| crystal | symmetry | system | method | remark | barrier to splitting gaseous H2O by a learned potential, which relaxed the structures [eV] |
|---|---|---|---|---|---|
| TiNb2C2 (titanium niobium carbide) | R-3m | (0001) facet | PET-MAD, on structures that it relaxed and DFT didn't | on (0001), with the saddle 0.46 eV below the gas | 0.00 |